DFT results

At the r2SCAN+rVV10 level, zircon-type VYO4 shows a crystallographic density Dx of 4.28 g/cm³, an energy relative to competing phases of -194 meV atom⁻¹ and an E_coh per atom of 6.78 eV per atom. As measured, it has a density of 4.25 g/cm³ (zircon type, synthetic).
According to r2SCAN, BaPbFeMoO6 in R3m has a crystallographic density Dx of 7.65 g/cm³, an energy relative to competing phases of 85 meV atom⁻¹, an E_coh per atom of 5.34 eV per atom and a N(EF) of 0.18 per eV per atom.
At the r2SCAN level, CoCaH3 in Pm-3m shows a crystallographic density Dx of 3.87 g/cm³, an energy relative to competing phases of 2 meV atom⁻¹ and an E_coh per atom of 3.28 eV per atom.
According to r2SCAN, FeN4 in P-1 has a crystallographic density Dx of 4.99 g/cm³, an energy relative to competing phases of 590 meV atom⁻¹ and a N(EF) of 0.09 per eV per atom.
At the r2SCAN level, WB in Pnma shows a crystallographic density Dx of 15.57 g/cm³, an energy relative to competing phases of 34 meV atom⁻¹, an E_coh per atom of 7.42 eV per atom and a N(EF) of 0.41 per eV per atom. In the lab, WB (tetragonal, I41/amd) shows a cohesive energy of 7.73 eV per atom (atomization energy from thermochemical data at 298 K). In the lab, WB (α, MoB type, I41/amd) shows a density of 15.3 g/cm³.
At the r2SCAN level, Ca2CdTe3 in P-3m1 shows a crystallographic density Dx of 5.12 g/cm³ and an E_coh per atom of 3.40 eV per atom.
At the rev-vdW-DF2 level, Al8C5S2 in P-3m1 shows a crystallographic density Dx of 2.76 g/cm³ and an energy relative to competing phases of 24 meV atom⁻¹.
According to r2SCAN, CoRhSe3 in Pna21 has a crystallographic density Dx of 7.70 g/cm³, an energy relative to competing phases of 52 meV atom⁻¹ and an E_coh per atom of 3.94 eV per atom.